Simulation summary

Q: What does HSE06 give for NbHf4S8Te2 (P3m1, #156) (-1% uniaxial strain along [11-20])?
A: The theoretical bandgap energy is 0.00 eV.

Task: estimate the r²SCAN result for the ruthenium cobalt lead oxide RuCoPbO6 (P312, #149) (-2.25% uniaxial strain along [0001], other dimensions held).
Answer: magnetization M 0.14 μB per atom

Task: estimate the PBEsol+DMFT result for Sr2Rh2Ru intermetallic (Immm, #71).
Answer: highest long-lived on-site d-electron moment in the paramagnetic (PM) phase 0.737 μ_B, maximum short-time (τ = 0) d-shell moment 1.643 μ_B and quasiparticle mass renormalization 1.606

Task: estimate the PBEsol result for the scandium indium yttrium nitride ScIn2YN4 (Pmm2, #25).
Answer: minimum optical phonon frequency ω_min at the Γ point (imaginary modes negative) 87.05 cm-1, mean high-frequency relative permittivity 7.073 and isotropically averaged refractive index n(λ → ∞) 2.660

Q: What does HSE06 give for TaZnAl2 (P4/mmm)?
A: The bulk modulus K is 136 GPa.

Q: What does SevenNet-l3i5 (machine-learned potential) give for CuCo (Pmma)?
A: The ΔHf is 0.12 eV per atom.

Q: What does PBEsol give for the ruthenium titanium oxide RuTi2O6 (P312, #149) (-1.5% biaxial strain in the (0001) plane)?
A: The magnetization M is 0.21 μB per atom.

Q: What does WC give for the calcium copper telluride CaCuTe2 (P4/mmm, #123) (on the lattice of CaAgTe2)?
A: The density of states within about 0.2 eV of the Fermi energy is 0.601 states/eV per atom and the average electron speed at the Fermi level is 4.462 10⁵ m/s.

Task: estimate the rev-vdW-DF2 result for AlAsSe (P2_1/m, #11).
Answer: ΔHf -0.52 eV per atom

Q: What does rVV10+U give for Pb2SnSiP4 (I-4) (remark: doubtful: the gap is so narrow that the bands may be inverted)?
A: The orientationally averaged effective hole mass (harmonic average) is 0.520 mₑ.

Task: estimate the HSE03 result for Ba2Ga3Al4Ge (P-4m2) (+3% biaxial strain in the (001) plane) (remark: doubtful).
Answer: energy difference ΔE with respect to the unstrained lattice 13.17 meV/atom

Q: What does SevenNet-0 (machine-learned potential) give for ordered Ta1.25Nb0.75MnIn (I4mm, #107) (at 5 GPa)?
A: The V/N is 16.8 Å³/atom.